a silicon vacancy near the interface of SiO2 with the two polar faces of 4H-SiC in model 4 (1.3 Å into the 4H-SiC from interface 2, the C face, (000-1), of 4H-SiC against SiO2, at a site bonded to 4 C) was studied in DFT-HSE06 (remark: one site in one model; a metastable level; the defect moves or rebonds away from this site; includes a wider rearrangement of the stack; its rebonding leaves an atom further out short of a bond; not converged with the cell's size; this method missed its lab check; includes rebonding), where its vertical level above valence band of 4H-SiC (charge +1 to 0) equals 3.11 eV, its relaxation energy after the vertical transition (charge +1 to 0) equals 0.53 eV, its vertical level above valence band of 4H-SiC (charge 0 to +1) equals 1.65 eV, its relaxation energy after the vertical transition (charge 0 to +1) equals 0.94 eV and its mass-weighted displacement ΔQ between the charge states (+1/0) equals 3.8 amu^½ Å.